Sc3MnS6 (space group No. 146) | PBEsol | mean density of states in a window of roughly ±0.4 eV centred on E_F: 0.271 states/eV per atom | spin polarisation near the Fermi level: 80.54 % | largest local spin magnetic moment μ_spin: 3.490 Bohr magnetons
Sr3ZnPtO6 (space group R-3c), Mg substituting for Zn, 1 in 4 | MACE-MPA-0 (machine-learned potential) | substitutional energy: -2.61 eV
Au2HgGeS4 (space group No. 31) | rMS-RPBEl (remark: doubtful: it includes the strain energy of another functional's geometry) | formation energy per atom: -0.01 eV per atom
WPt12 (space group No. 204), (001) face, 11.1 Å thick film | PBEsol | work function Φ: 5.55 eV
PoSbI (space group No. 12), Te_{I}, 1 out of 12 | HSE06+D3(BJ) (remark: doubtful: it includes the strain energy of another functional's geometry) | substitutional energy: 1.61 eV
Ti2B (space group C2/m) | optB88-vdW | mean density of states in a window of roughly ±0.4 eV centred on E_F: 0.825 states/eV per atom
Mg3Zn5S5Se3 (space group No. 156), neutral V_{Zn} (site 2 of 5), supercell size: 48 atoms | r2SCAN | average outward relaxation of the first-neighbor shell around the defect: 0.031 Å | maximum atomic displacement in the host lattice: 0.168 Å
Ca2Ga2O5 (space group No. 46), P_{O} (6-fold site), 1 out of 20 | HSE06 | length of lattice vector a: 14.82 Å | lattice parameter b: 5.874 Å | unit-cell edge length c: 5.356 Å | mean dopant–neighbour distance over the 2 closest atoms: 2.341 Å | volume change per atom: 6.937 %
TaNb2, (001)-oriented slab, with a thickness of about 10 Å | HSE12 | work function Φ: 3.70 eV
ScZrPtPd (space group No. 216) | PBEsol | mean density of states in a window of roughly ±0.2 eV centred on E_F: 0.853 states/eV per atom | Fermi-surface average of v_F: 4.572 10⁵ m/s | modulus of rigidity (Hill average): 34.02 GPa | modulus of elasticity (Hill average): 95.04 GPa | second-order elastic constant C11: 182.1 GPa | second-order elastic constant C12: 139.4 GPa
Ag3BiTe4 (space group C2/m) | r2SCAN | length of lattice vector a: 11.78 Å | lattice parameter b: 8.539 Å | unit-cell edge length c: 4.438 Å
tetragonal Be12Ti, Sc_{Ti}, 1 out of 4 | r2SCAN | mean density of states in a window of roughly ±0.4 eV centred on E_F: 0.185 states/eV per atom
1T-chromium ditelluride | r2SCAN | mean density of states in a window of roughly ±0.4 eV centred on E_F: 0.443 states/eV per atom | spin polarisation near the Fermi level: 32.21 % | largest local spin magnetic moment μ_spin: 3.068 Bohr magnetons
nickel diselenide (space group No. 141), (001) face, 9.7 Å thick film | PBEsol | mean density of states in a window of roughly ±0.2 eV centred on E_F: 0.534 states/eV per atom
Au3In5Sn, (010)-oriented slab, film thickness ~14 Å, {110}-oriented with respect to the parent cubic axes, Al in place of the outermost In | HSE06 | mean density of states in a window of roughly ±0.2 eV centred on E_F: 0.325 states/eV per atom
Fr2CuF5 (space group P4/mmm), O substituting for F (5-fold site), 10% O | HSE06 (remark: doubtful: the cells may differ in a second way, such as a distortion that only some of them made, so their differences needn't come from the stated change) | net spin magnetic moment per cell: 3 Bohr magnetons | largest local spin magnetic moment μ_spin: 1.196 Bohr magnetons
orthorhombic tungsten phosphide, (010) face, 6.5 Å thick film | rMS-RPBEl (remark: doubtful: it includes the strain energy of another functional's geometry) | surface energy: 2.10 J m-2
Mg4Rh2Ag3 (space group No. 164), neutral V_{Rh}, supercell size: 36 atoms | r2SCAN | mean density of states in a window of roughly ±0.4 eV centred on E_F: 0.318 states/eV per atom
PtV2Te6 (space group No. 12) | r²SCAN+D3(BJ)-ATM | mean density of states in a window of roughly ±0.2 eV centred on E_F: 0.623 states/eV per atom | spin polarisation near the Fermi level: 51.89 % | largest local spin magnetic moment μ_spin: 1.834 Bohr magnetons
trivanadium tetrasulfide (space group No. 176), Cl_{S} (4-fold site), 6.25% Cl doping | r²SCAN+rVV10 | mean density of states in a window of roughly ±0.4 eV centred on E_F: 0.439 states/eV per atom
In3AlP4 (space group R-3m), neutral H interstitial, 32-atom cell | r2SCAN | mean density of states in a window of roughly ±0.4 eV centred on E_F: 0.301 states/eV per atom
Ti6Ni7 (space group No. 166) | GAM | mean density of states in a window of roughly ±0.4 eV centred on E_F: 1.189 states/eV per atom
Sc4RuInGa2 (space group R-3m), Zr substituting for Sc (14-fold site), 1 in 16 | HSE06 | mean density of states in a window of roughly ±0.4 eV centred on E_F: 0.320 states/eV per atom
ordered Ge0.375Si0.625 (space group No. 121), As_{Ge} (site 1 of 2), 1 out of 24 | r²SCAN+SOC (remark: doubtful: it includes the strain energy of another functional's geometry) | substitutional energy: 0.49 eV
Sr2IrPt3Ga4 (space group No. 21), In_{Ga} (site 3 of 3), 1 out of 12 | PBEsol | substitutional energy: 0.87 eV
Ti2Pd2Ag (space group No. 127), (100) face, 14.8 Å thick film | r2SCAN | mean density of states in a window of roughly ±0.2 eV centred on E_F: 1.035 states/eV per atom
LaSc2Ni (space group No. 123), Mn_{Ni}, 1 out of 8 | MS-PBEl (remark: doubtful: it includes the strain energy of another functional's geometry) | substitutional energy: 1.32 eV
Pd2Al (space group No. 139) | r2SCAN | mean density of states in a window of roughly ±0.2 eV centred on E_F: 0.348 states/eV per atom | Fermi-surface average of v_F: 7.478 10⁵ m/s
Mg4Ag2Au4InHg (space group No. 10) | HSE06 | mean density of states in a window of roughly ±0.4 eV centred on E_F: 0.222 states/eV per atom | formation energy referenced to the P2/m phases of Mg4Ag6InHg and Mg4Au6InHg: -34.78 meV/atom
RbFeS2O8 (space group No. 147) | r²SCAN+rVV10 (remark: not the ground state) | largest local spin magnetic moment μ_spin: 4.123 Bohr magnetons
Sc6Si2C (space group Fm-3m), (111) surface, 5.0 Å film | r2SCAN | mean density of states in a window of roughly ±0.2 eV centred on E_F: 1.206 states/eV per atom
Ge3Bi11SeTe21 (space group No. 157) | r²SCAN+rVV10 | largest local spin magnetic moment μ_spin: 0.178 Bohr magnetons